Simulation summary

According to MACE-MPA-0 (machine-learned potential), Zr4Hf3Si (No. 25) has an E_f of -0.10 eV/atom.
According to MACE-MPA-0 (machine-learned potential), SnTi3O8 (No. 71) has an E_f of -2.82 eV/atom.
At the rSCAN level, GaInN2 (P3m1) (remark: doubtful: it includes the strain energy of another functional's geometry) shows an E_f of -0.28 eV/atom.
At the PET-OMAD-S (machine-learned potential) level, MoTi2HfSi4 (No. 47) shows an E_f of -0.46 eV/atom.
At the PBE level, yttrium phosphide (No. 216) shows an E_f of -1.12 eV/atom. Experiment gives YP (NaCl type, Fm-3m) a formation enthalpy of -73.7 kcal/mol.
According to SevenNet-l3i5 (machine-learned potential), HfVCN (No. 160) has an E_f of -1.08 eV/atom.
At the LDA level, GaScSb2 (No. 156) shows an E_f of -0.19 eV/atom.
According to MACE-MPA-0 (machine-learned potential), Zr2SrCaO6 (No. 38) has an E_f of -3.32 eV/atom.